MACE-MPA-0 (machine-learned potential) predicts that Zr4TiSn3O16 (Pmm2) has a formation energy of -2.80 eV per atom.

r²SCAN gives the Cu2ZnI4 (101) surface (I-42m) (21.3 Å film) an electron affinity of 3.09 eV.

AM05 predicts that Fe2Co3Pt2 (C2/m) (remark: doubtful: it includes the strain energy of another functional's geometry) has a formation energy of -0.05 eV per atom.

TM gives a silicon-on-indium substitution in Mg4In3 (P6_3/m) (5.56% Si) a density of states within about 0.4 eV of the Fermi level of 0.420 states/eV per atom.

r²SCAN gives the (11-20) surface of MgHg3SeTe3 (R3m) (6.8 Å film) a surface energy of 0.22 J/m².

PBEsol gives a cobalt-on-iron substitution (site 1 of 2) in YbFe2 (P6_3/mmc) (12.5% Co) a lattice constant a of 4.954 Å, a lattice constant c of 8.161 Å, a mean distance from the doped site to its 6 nearest neighbours of 2.498 Å and a change in volume per atom of 0.837 %.

r2SCAN+D3(BJ) gives a 2D slab of TaWS2Se2 (Cm) (2 layers) a mean distance to the nearest neighbour of 2.463 Å, a height between the outermost atoms of 9.498 Å and a mean spacing of the layers of 6.261 Å.

OFR2 gives Ca2BiAsO6 (Cmc21) a computed band gap of 3.28 eV.